DFT results

| Compound | System | Functional | Remark | EA_v [eV] |
|---|---|---|---|---|
| gaseous V(NtBu)Br3 | name: tribromo(tert-butylimido)vanadium | B2GP-PLYP-D3(BJ)//ωB97X-D3(BJ) | not checked against measurements; the double hybrid and the other functionals disagree | 1.38 |